Simulation summary

VNiP (F-43m); DFT (PBE); net spin moment: 0.61 μ_B/atom
V2Se3Te (P3m1); PBE+D3(BJ); net spin moment: 0.23 μ_B/atom
CsCuMnF5 (Imma); DFT (r2SCAN); net spin moment: 0.50 μ_B/atom
Mn3SnN (R-3m); WC; net spin moment: 0.00 μ_B/atom; vs observed: Mn3SnN (perovskite, Pm-3m): saturation moment per atom = 0.396 μB (ferromagnetic, per Mn atom)
FeMoPBi (P3m1), under +1.12% shear between [0001] and [1-100]; DFT (PBEsol); net spin moment: 0.34 μ_B/atom
tetragonal spinel Mn3O4, (100) in-plane biaxial strain of +2%; hybrid DFT (HSE06) (remark: not the ground state); net spin moment: 1.86 μ_B/atom; vs observed: unstrained Mn3O4 (body-centred tetragonal, I41/amd): saturation moment per atom = 0.264 μB (0 K)
beta-Co, AFM, alternating (111) planes; MS2; net spin moment: 0.00 μ_B/atom; vs observed: Co (fcc, Fm-3m): saturation moment per atom = 1.7 μB (bulk phase value)
KTl6VO6 (R-3m); PBE+U; net spin moment: 0.00 μ_B/atom
CoCu (R-3m), -1.5% strain applied along the [11-20] axis; MS2; net spin moment: 0.87 μ_B/atom
FeCoNi2 (R-3m), -1% biaxial strain in the (0001) plane; LDA (VWN); net spin moment: 1.27 μ_B/atom
cubic SrMnO3, same cell size and shape as SrVO3; BLYP; net spin moment: 0.61 μ_B/atom
Li2IrO3 (C2/m); DFT (PBEsol); net spin moment: 0.17 μ_B/atom
MnFeCo2 (P4mm), +1% strain applied along the [100] axis; DFT-LDA (remark: doubtful); net spin moment: 0.66 μ_B/atom
MnPO4 (Cmcm); DFT (r2SCAN); net spin moment: 0.67 μ_B/atom
rhombohedral Cr2Se3 (R-3), -1.2% biaxial strain in the (0001) plane; DFT (r2SCAN); net spin moment: 1.20 μ_B/atom
Sr5Cr2C6 (R-3m); DFT (PBE); net spin moment: 0.40 μ_B/atom